Calculated properties

formula & case & method & average titanium–nitrogen bond length [Å] & closest intermolecular H···H contact [Å] & shortest intermolecular C···H distance [Å] & closest intermolecular C···C contact [Å] \\
\hline
solid Ti(C15H28N3)(NMe2)3 (C15H28N3 has SMILES CN(C)C(=NC1CCCCC1)[N-]C1CCCCC1) & molecular crystal, space group P21/c, 4 formula units per primitive cell & rev-vdW-DF2 & 2.029 & 2.08 & 2.81 & 3.62 \\